DFT results

| formula | symmetry | system | theory | remark | result | lab value |
|---|---|---|---|---|---|---|
| Y2SbTe | R3m | - | PET-MAD-S 1.6 (machine-learned potential) | - | volume 30.1 Å³/atom | - |
| chalcopyrite CuGaSe2 | - | - | PBEsol | - | formation energy -0.46 eV/atom | formation enthalpy -316.6 kJ/mol |
| ordered Y3Al0.5Ga0.5N | Fm-3m | - | HISS | - | density of states within about 0.4 eV of the Fermi level 0.339 states/eV per atom; shear modulus (Hill average) 76.96 GPa; Young's modulus (Hill average) 183.0 GPa; highest zone-centre vibration of the computed cell 450.0 cm⁻¹; energy of mixing from Y3GaN and Y3AlN in the Pm-3m structure 0.239 meV/atom; Poisson's ratio (Hill average) 0.189 | - |
| CoSn2 | Fm-3m | +1% biaxial strain in the (001) plane, other dimensions held | HSE06 | - | calculated band gap 0.00 eV | - |
| InGa5P3Sb3 | P3m1 | biaxially strained by -3% in the (11-20) plane, cell otherwise fixed | PBEsol | - | lowest optical phonon at the zone centre (negative if imaginary) 17.61 cm⁻¹ | - |
| CaZnAl6 | P4/mmm | - | MACE-MPA-0 (machine-learned potential) | without LO-TO splitting | highest zone-center phonon 365 cm-1 | - |
| ordered Mg0.25Cd0.75Te0.5S0.5 | Fmm2 | - | HSE06 | - | mean distance from S to its 4 nearest neighbours 2.572 Å | - |
| Y4Se3SCl4 | Fmm2 | strained +0.75% in shear between [100] and [001] | r2SCAN+D3(BJ)-ATM | - | calculated band gap 2.84 eV | - |
| D022 VNi3 | - | - | MACE-MPA-0 (machine-learned potential) | - | lowest optical phonon at the zone centre (negative if imaginary) 179.3 cm⁻¹ | - |
| CrIr3 | Pm-3m | - | r2SCAN | without LO-TO splitting | highest zone-center phonon 196 cm-1 | - |
| ordered Cd0.25Zn0.75Se0.5S0.25Te0.25 | Cm | - | PET-MAD-S 1.6 (machine-learned potential) | - | formation energy -0.77 eV/atom | - |
| Sr2ZrAlO6 | Fm-3m | - | TM | - | volume 12.5 Å³/atom | - |
| ordered Hg0.25Mg0.75Se | P-43m | - | HSE06 | - | calculated smallest direct gap 2.293 eV; hole mass (harmonic mean over directions) 0.421 m_e | - |
| TaRhNiCu | I-4m2 | - | r2SCAN+rVV10 | - | volume 13.1 Å³/atom | - |
| Ca3PbF8 | Pm-3m | -0.8% biaxial strain in the (001) plane | HSE06+BSE | - | binding energy of the lowest direct exciton 1.415 eV; energy of the lowest bright exciton 5.603 eV; refractive index at 589 nm with excitons 1.687 | - |
| YNi2GeSb | Fmm2 | - | r2SCAN | - | density of states within about 0.4 eV of the Fermi level 0.517 states/eV per atom; highest zone-centre vibration of the computed cell 263.4 cm⁻¹ | - |